First-principles data

Compound	Space group	Case	Functional	Remark	Energy of formation [eV]
La4MgOS6	P63mc	neutral S vacancy (3-fold site), 24-atom cell, from the pure elements	PBE+D3	doubtful: it includes the strain energy of another functional's geometry	4.51
WNbS2Se2	P3m1	neutral interstitial Li (Li_i), pure-element reservoirs, 24-atom supercell	PET-OMAD-S (machine-learned potential)	doubtful: it includes the strain energy of another functional's geometry	-1.88
Ti2SiGeO8	Immm	neutral Ti vacancy, 36-atom cell, from the pure elements	r²SCAN	-	15.12
GaAl2N3	Cmc21	neutral antisite Ga on the N sublattice (GaN) (next to 1 Al and 3 Ga), pure-element reservoirs, 24-atom supercell	PBEsol+D3	doubtful: it includes the strain energy of another functional's geometry	8.79
Cu	Fm-3m	neutral interstitial H (H_i), pure-element reservoirs, 27-atom supercell	PBE	-	0.46
Sn3SSeTe	P3m1	neutral vacant Sn site (VSn) (next to 3 S and 3 Se), pure-element reservoirs, 24-atom supercell	WC	-	1.21
rutile GeO2	-	neutral vacant O site (VO), (001) biaxial strain ε = -2%, 24-atom cell, Ge-rich limit	PET-OMat-S (machine-learned potential)	-	2.10
GeSb2Te4	R-3m	neutral antisite Ge on the Sb sublattice (GeSb), pure-element reservoirs, 28-atom supercell	PBE	-	-0.04
ordered ZnS0.5Te0.5	R3m	neutral S interstitial (S_i), pure-element reservoirs, 28-atom supercell	PBE	-	1.03
TaPtSe4	P-3m1	neutral Ta interstitial (Ta_i), pure-element reservoirs, 24-atom supercell	rev-vdW-DF2	-	0.25
MnGa4	Im-3m	neutral Mn interstitial (Mn_i), Mn-rich limit, 30-atom supercell	optB88-vdW	doubtful: it includes the strain energy of another functional's geometry	1.12
WNi	P4/mmm	neutral vacant W site (VW), W-rich limit, 32-atom supercell	PET-OMat-S (machine-learned potential)	-	1.84
ordered In0.5Al0.5P	P3m1	neutral vacant Al site (VAl) (site 1 of 2), pure-element reservoirs, 32-atom supercell	PET-OMat-S (machine-learned potential)	-	4.59
HgSnNP	P3m1	neutral Sn interstitial (Sn_i), pure-element reservoirs, 36-atom supercell	optB88-vdW	doubtful: it includes the strain energy of another functional's geometry	0.51
SiGe3N4O2	P1	neutral vacant Ge site (VGe) (site 3 of 3), pure-element reservoirs, 30-atom supercell	SevenNet-l3i5 (machine-learned potential)	-	9.68
SnSi5C6	P3m1	neutral C interstitial (C_i), pure-element reservoirs, 36-atom supercell	PBE	-	5.28